Simulation summary

According to optB88-vdW//rev-vdW-DF2, MoI2 adsorbed on Mo(110) precovered with 6.2 O per nm² (1.12 nm² cell) (remark: the same calculation in rev-vdW-DF2 missed its lab check on clean surfaces; the layer rearranges into a higher form than its reference, and a lower one may exist; a bond is so stretched that an adsorbate may be little more than its pieces; an adsorbed state may be short-lived) has a ΔE_ads relative to the clean surface (positive = weaker adsorption) of 1.28 eV.

According to r2SCAN+rVV10//rev-vdW-DF2, hydrogen adatom on CO-precovered ruthenium (0001) (7.5 × 10¹⁴ CO per cm²) (simulation cell of 1.59 nm² in the surface plane) (remark: the same calculation in rev-vdW-DF2 missed its lab check on clean surfaces; the clean surface's cell may differ in width) has a ΔE_ads relative to the clean surface (positive = weaker adsorption) of 0.13 eV.

According to optB88-vdW//rev-vdW-DF2, CH2CHCH2O adsorbed on Rh(111) with a precoverage of 5.7 CO nm⁻² (simulation cell of 1.57 nm² in the surface plane) (remark: the same calculation in rev-vdW-DF2 missed its lab check on clean surfaces; the clean surface's cell may differ in width) has a ΔE_ads relative to the clean surface (positive = weaker adsorption) of -0.30 eV.

According to rev-vdW-DF2, atomic H adsorbed on Al/Ni-terminated NiAl(110) precovered with 1.8 Ni(Cp) per nm² (simulation cell of 1.64 nm² in the surface plane) (remark: this method missed its lab check on clean surfaces; the clean surface's cell may differ in width) has a ΔE_ads relative to the clean surface (positive = weaker adsorption) of -0.09 eV.

According to RPBE//rev-vdW-DF2, OH on EtCp-precovered Ir(111) (1.9 EtCp/nm²) (simulation cell of 1.61 nm² in the surface plane) (remark: the same calculation in rev-vdW-DF2 missed its lab check on clean surfaces; the clean surface's cell may differ in width) has a ΔE_ads relative to the clean surface (positive = weaker adsorption) of 0.10 eV.

According to optB88-vdW//rev-vdW-DF2, SiHI2 on Ni/Si-terminated NiSi(111) with 2.6 preadsorbed Si atoms per nm² (simulation cell of 1.16 nm² in the surface plane) (remark: the same calculation in rev-vdW-DF2 missed its lab check on clean surfaces; an adsorbed state may be short-lived) has a ΔE_ads relative to the clean surface (positive = weaker adsorption) of 0.37 eV.

At the optB88-vdW//rev-vdW-DF2 level, SiCl3 adsorbed on Si-terminated tetragonal MoSi2(112) precovered with 7.3 N per nm² (1.24 nm² cell) (remark: the same calculation in rev-vdW-DF2 missed its lab check on clean surfaces; the surface itself rearranges; the layer rearranges into a lower form than its reference; an adsorbed state may be short-lived; may include a further rebuilding of the surface) shows a ΔE_ads relative to the clean surface (positive = weaker adsorption) of 0.38 eV.